At the DFT (r2SCAN) level, tetragonal CuAuSn [I4/mmm, tetragonal] shows a superconducting transition temperature for μ* = 0.10 of 0.73 K and a superconducting transition temperature for μ* = 0.16 of 0.19 K.

At the DFT (r2SCAN) level, tetragonal ordered CoPdAs0.5P0.5 [P4mm, tetragonal] shows a superconducting transition temperature for μ* = 0.10 of 0.00 K and a superconducting transition temperature for μ* = 0.16 of 0.00 K.

According to DFT (r2SCAN), tetragonal ZrTa2Al4 [I4/mmm, tetragonal] has a superconducting transition temperature for μ* = 0.10 of 0.00 K and a superconducting transition temperature for μ* = 0.16 of 0.00 K.

According to DFT (r2SCAN), LaIrP [I41md] has a superconducting transition temperature for μ* = 0.10 of 6.8 K and a superconducting transition temperature for μ* = 0.16 of 4.1 K.

At the DFT (r2SCAN) level, tetragonal LaMgSi2 [I41/amd, tetragonal] shows a superconducting transition temperature for μ* = 0.10 of 0.00 K and a superconducting transition temperature for μ* = 0.16 of 0.00 K.

According to PBEsol with spin–orbit coupling, Ir2P [Fm-3m] has a superconducting transition temperature for μ* = 0.10 of 0.00 K and a superconducting transition temperature for μ* = 0.16 of 0.00 K.

According to PBEsol with spin–orbit coupling, orthorhombic TaW [Imma, orthorhombic] has a superconducting transition temperature for μ* = 0.10 of 0.13 K and a superconducting transition temperature for μ* = 0.16 of 0.00 K.

At the DFT (r2SCAN) level, hexagonal Zr5GeSb3 [P63/mcm, hexagonal] shows a superconducting transition temperature for μ* = 0.10 of 0.63 K and a superconducting transition temperature for μ* = 0.16 of 0.00 K.

At the DFT (r2SCAN) level, hexagonal La5InAl5 [P-6m2, hexagonal] shows a superconducting transition temperature for μ* = 0.10 of 1.3 K and a superconducting transition temperature for μ* = 0.16 of 0.38 K.

At the PBEsol with spin–orbit coupling level, BaCuSn2 [Cmcm] shows a superconducting transition temperature for μ* = 0.10 of 0.87 K and a superconducting transition temperature for μ* = 0.16 of 0.23 K.

According to DFT (r2SCAN), cubic NiSb3 [Im-3, cubic] has a superconducting transition temperature for μ* = 0.10 of 0.73 K and a superconducting transition temperature for μ* = 0.16 of 0.13 K.

At the PBEsol with spin–orbit coupling level, BaPdPtSb2 [I4/mmm] shows a superconducting transition temperature for μ* = 0.10 of 1.1 K and a superconducting transition temperature for μ* = 0.16 of 0.33 K.

At the DFT (r2SCAN) level, orthorhombic La3Pd3Ge [Imm2, orthorhombic] shows a superconducting transition temperature for μ* = 0.10 of 0.85 K and a superconducting transition temperature for μ* = 0.16 of 0.23 K.

At the DFT (r2SCAN) level, tetragonal HfPdPtAu [I-4m2, tetragonal] shows a superconducting transition temperature for μ* = 0.10 of 0.00 K and a superconducting transition temperature for μ* = 0.16 of 0.00 K.

At the DFT (r2SCAN) level, La2Rh2Ga [Cmce] shows a superconducting transition temperature for μ* = 0.10 of 9.6 K and a superconducting transition temperature for μ* = 0.16 of 7.3 K.

At the DFT (r2SCAN) level, B2 TiTc shows a superconducting transition temperature for μ* = 0.10 of 1.7 K and a superconducting transition temperature for μ* = 0.16 of 0.37 K.

According to DFT (r2SCAN), tetragonal divanadium hydride (V2H) [I41/amd, tetragonal] has a superconducting transition temperature for μ* = 0.10 of 7.9 K and a superconducting transition temperature for μ* = 0.16 of 3.8 K.

At the DFT (r2SCAN) level, shandite-type Ni3In2S2 shows a superconducting transition temperature for μ* = 0.10 of 0.00 K and a superconducting transition temperature for μ* = 0.16 of 0.00 K.

According to DFT (r2SCAN), orthorhombic SrAu2Al5 [Immm, orthorhombic] has a superconducting transition temperature for μ* = 0.10 of 0.36 K and a superconducting transition temperature for μ* = 0.16 of 0.00 K.

According to PBEsol with spin–orbit coupling, 4H-gold [P63/mmc, hexagonal] has a superconducting transition temperature for μ* = 0.10 of 0.00 K and a superconducting transition temperature for μ* = 0.16 of 0.00 K.

At the PBEsol with spin–orbit coupling level, Y4ZnTe3 [Cmmm] shows a superconducting transition temperature for μ* = 0.10 of 0.00 K and a superconducting transition temperature for μ* = 0.16 of 0.00 K.

At the DFT (r2SCAN) level, LiRhIn2 [Fm-3m] shows a superconducting transition temperature for μ* = 0.10 of 0.33 K and a superconducting transition temperature for μ* = 0.16 of 0.00 K.

At the PBEsol with spin–orbit coupling level, hexagonal Hf6PtAl2 [P-62m, hexagonal] shows a superconducting transition temperature for μ* = 0.10 of 5.6 K and a superconducting transition temperature for μ* = 0.16 of 3.7 K.

According to DFT (r2SCAN), Sc3Ru2Zn [P4/mmm] has a superconducting transition temperature for μ* = 0.10 of 0.29 K and a superconducting transition temperature for μ* = 0.16 of 0.00 K.